trigonal PbAl₂CaSi in P3m1, #156 by PBE (remark: without LO-TO splitting) → highest phonon wavenumber at q = 0 (without LO–TO splitting) 324 cm^-1
rhombohedral PbMgSeTe in R3m, #160 by LDA (remark: without LO-TO splitting) → highest phonon wavenumber at q = 0 (without LO–TO splitting) 212 cm^-1
trigonal BiSnCuAu in P3m1, #156 by PET-OMAD-S (machine-learned potential) (remark: without LO-TO splitting) → highest phonon wavenumber at q = 0 (without LO–TO splitting) 193 cm^-1
Si3C2Ge in I-4m2 by PET-OMAD-S (machine-learned potential) (remark: without LO-TO splitting) → highest phonon wavenumber at q = 0 (without LO–TO splitting) 734 cm^-1
monoclinic InSc₅N₆ in C2/m, #12 by PET-OMat-S (machine-learned potential) (remark: without LO-TO splitting) → highest phonon wavenumber at q = 0 (without LO–TO splitting) 606 cm^-1
orthorhombic In₂GaSb₂Bi in Imm2, #44 by PBEsol (remark: without LO-TO splitting) → highest phonon wavenumber at q = 0 (without LO–TO splitting) 195 cm^-1
hexagonal Cu₂InSb in P6̄m2, #187 by AM05 (remark: without LO-TO splitting) → highest phonon wavenumber at q = 0 (without LO–TO splitting) 245 cm^-1
rhombohedral SnZnPAs in R3m, #160 by PBE (remark: without LO-TO splitting) → highest phonon wavenumber at q = 0 (without LO–TO splitting) 302 cm^-1
orthorhombic NiPtCoFe in Pmm2, #25 by EAM (force field) (remark: without LO-TO splitting) → highest phonon wavenumber at q = 0 (without LO–TO splitting) 292 cm^-1
WMoTe4 in Cm by PBE+D3(BJ) (remark: without LO-TO splitting) → highest phonon wavenumber at q = 0 (without LO–TO splitting) 278 cm^-1
monoclinic Ni₃Sb₄ in C2/m, #12 by PET-OMat-S (machine-learned potential) (remark: without LO-TO splitting) → highest phonon wavenumber at q = 0 (without LO–TO splitting) 212 cm^-1
trigonal GaAl₅N₆ in P31m, #157 by SevenNet-l3i5+D3(BJ) (machine-learned potential) (remark: without LO-TO splitting) → highest phonon wavenumber at q = 0 (without LO–TO splitting) 735 cm^-1
orthorhombic ordered Hg₀.₄Zn₀.₆Se₀.₂Te₀.₈ in Imm2, #44 by Stillinger-Weber (force field) (remark: without LO-TO splitting) → highest phonon wavenumber at q = 0 (without LO–TO splitting) 295 cm^-1
trigonal CuAg in P3m1, #156 by PET-OMat-S (machine-learned potential) (remark: without LO-TO splitting) → highest phonon wavenumber at q = 0 (without LO–TO splitting) 221 cm^-1
Ni3Ga2Sb2 in C2/m by MACE-MPA-0 (machine-learned potential) (remark: without LO-TO splitting) → highest phonon wavenumber at q = 0 (without LO–TO splitting) 214 cm^-1
ZrSnN2Cl2 in C2/m by PET-OMat-S+D3(BJ) (machine-learned potential) (remark: without LO-TO splitting) → highest phonon wavenumber at q = 0 (without LO–TO splitting) 662 cm^-1
rhombohedral ordered PbS₀.₈Se₀.₂ in R3̄m, #166 by PET-OMat-S (machine-learned potential) (remark: without LO-TO splitting) → highest phonon wavenumber at q = 0 (without LO–TO splitting) 222 cm^-1
orthorhombic Cu₃Co in Cmcm, #63 by MEAM (force field) (remark: without LO-TO splitting) → highest phonon wavenumber at q = 0 (without LO–TO splitting) 243 cm^-1
trigonal ZnSiN₂ in P3m1, #156 by PBEsol (remark: without LO-TO splitting) → highest phonon wavenumber at q = 0 (without LO–TO splitting) 1000 cm^-1
orthorhombic Sn₂CuAu in Imm2, #44 by MACE-MPA-0 (machine-learned potential) (remark: without LO-TO splitting) → highest phonon wavenumber at q = 0 (without LO–TO splitting) 190 cm^-1
LaLuO3 in P21/m by MACE-MPA-0 (machine-learned potential) (remark: without LO-TO splitting) → highest phonon wavenumber at q = 0 (without LO–TO splitting) 529 cm^-1
trigonal AlGaNP in P3m1, #156 by PBEsol (remark: without LO-TO splitting) → highest phonon wavenumber at q = 0 (without LO–TO splitting) 543 cm^-1
monoclinic Ag₂Mo₃ in C2/m, #12 by PBEsol (remark: without LO-TO splitting) → highest phonon wavenumber at q = 0 (without LO–TO splitting) 211 cm^-1
monoclinic Bi₄Sb₂Te₉ in C2/m, #12 by PET-OMat-S+D3(BJ) (machine-learned potential) (remark: without LO-TO splitting) → highest phonon wavenumber at q = 0 (without LO–TO splitting) 153 cm^-1
AgCuIn4 in I422 by PET-OMAD-S (machine-learned potential) (remark: without LO-TO splitting) → highest phonon wavenumber at q = 0 (without LO–TO splitting) 180 cm^-1
tetragonal MnCuSrAs₂ in I4̄m2, #119 by SevenNet-l3i5 (machine-learned potential) (remark: doubtful: it relaxed to a cell whose proportions differ from the given one's by over 8%; without LO-TO splitting) → highest phonon wavenumber at q = 0 (without LO–TO splitting) 213 cm^-1
orthorhombic ordered GaP₀.₄As₀.₆ in Imm2, #44 by PBEsol (remark: without LO-TO splitting) → highest phonon wavenumber at q = 0 (without LO–TO splitting) 362 cm^-1
Sn4Se3S5 in Cm by PET-OMat-S+D3(BJ) (machine-learned potential) (remark: without LO-TO splitting) → highest phonon wavenumber at q = 0 (without LO–TO splitting) 314 cm^-1
orthorhombic NiPtGeSi in Pmc2₁, #26 by MACE-MPA-0 (machine-learned potential) (remark: without LO-TO splitting) → highest phonon wavenumber at q = 0 (without LO–TO splitting) 315 cm^-1
orthorhombic Co₂Fe₃ in Fmmm, #69 by EAM (force field) (remark: without LO-TO splitting) → highest phonon wavenumber at q = 0 (without LO–TO splitting) 308 cm^-1
tetragonal CuNiCo in I4mm, #107 by EAM (force field) (remark: without LO-TO splitting) → highest phonon wavenumber at q = 0 (without LO–TO splitting) 270 cm^-1
hexagonal ordered HgS₀.₅Se₀.₅ in P6₃mc, #186 by PET-MAD-S 1.6 (machine-learned potential) (remark: without LO-TO splitting) → highest phonon wavenumber at q = 0 (without LO–TO splitting) 246 cm^-1